{"compound": "CuScOSe", "space_group": "No. 129", "system": "temperature: 600, bands: hse06, carriers: holes, doping: 21", "method": "AMSET (r2SCAN's bands fitted to HSE06's, with spin-orbit coupling)", "Seebeck coefficient with 10²¹ holes per cm³ at 600 K by AMSET [μV/K]": 141, "peak power factor with holes at 600 K by AMSET [μW/(cm K²)]": 75.0, "peak power factor with holes at 600 K by AMSET along the best axis [μW/(cm K²)]": 114.2, "ratio of the best axis's peak power factor with holes at 600 K by AMSET to the worst axis's at that doping": 79.2, "peak figure of merit with holes at 600 K for an assumed lattice": 1.30}